regular Si-O bond near the interface of SiO₂ on Si₀.₅Ge₀.₅(001) strained to Si, 0.6 Å into the Si0.5Ge0.5 from interface 1, total charge 0, reaction: Si-O + NH3 → Si-NH2 + H-O; r²SCAN (remark: one path at one site in one model; the bonds that change differ from those named; more than one step, with one saddle converged; only H's modes are counted; not checked against measurements); zero-point correction to the forward barrier (with hydrogen) -0.161 eV; zero-point correction to the forward barrier (with deuterium) -0.114 eV; zero-point correction to the reverse barrier (with hydrogen) -0.123 eV; zero-point correction to the reverse barrier (with deuterium) -0.087 eV; zero-point correction to the reaction energy (with hydrogen) -0.038 eV; zero-point correction to the reaction energy (with deuterium) -0.027 eV
Si dangling-bond defect of the Si_2O≡Si type near the interface of HfSiO₄ on Si(001), 0.6 Å into the Si from interface 2, the lower (001) face of Si against HfSiO4, total charge +1, reaction: Si-H → bare Si + H in a nearby bond; r²SCAN (remark: one path at one site in one model; the products have a lower arrangement; only H's modes are counted; the same calculation in HSE06 missed its lab check); zero-point correction to the forward barrier (with hydrogen) -0.064 eV; zero-point correction to the forward barrier (with deuterium) -0.045 eV; zero-point correction to the reverse barrier (with hydrogen) -0.051 eV; zero-point correction to the reverse barrier (with deuterium) -0.036 eV; zero-point correction to the reaction energy (with hydrogen) -0.013 eV; zero-point correction to the reaction energy (with deuterium) -0.009 eV
near-interface Si dangling bond with three O neighbours in SiO₂/Si(001) (model 3), 3.6 Å into the amorphous SiO2 from interface 2, total charge 0, reaction: Si• + H2O → Si-OH + H; r²SCAN (remark: one path at one site in one model; the bonds that change differ from those named; the products have a lower arrangement; only H's modes are counted; not checked against measurements); zero-point correction to the forward barrier (with hydrogen) -0.276 eV; zero-point correction to the forward barrier (with deuterium) -0.195 eV; zero-point correction to the reverse barrier (with hydrogen) 0.009 eV; zero-point correction to the reverse barrier (with deuterium) 0.006 eV; zero-point correction to the reaction energy (with hydrogen) -0.285 eV; zero-point correction to the reaction energy (with deuterium) -0.201 eV
near-interfacial Ge DB with three back bonds to Si in a stack of SiO₂ on strain-relaxed (001) Si₀.₇₅Ge₀.₂₅, 0.5 Å into the Si0.75Ge0.25 from interface 2, total charge 0, reaction: Ge• + HF → Ge-F + H; r²SCAN (remark: one path at one site in one model; the released atom ends up bonded, not free; the products have a lower arrangement; only H's modes are counted, with one too many at the saddle; not checked against measurements); zero-point correction to the forward barrier (with hydrogen) -0.127 eV; zero-point correction to the forward barrier (with deuterium) -0.090 eV; zero-point correction to the reverse barrier (with hydrogen) -0.036 eV; zero-point correction to the reverse barrier (with deuterium) -0.025 eV; zero-point correction to the reaction energy (with hydrogen) -0.091 eV; zero-point correction to the reaction energy (with deuterium) -0.064 eV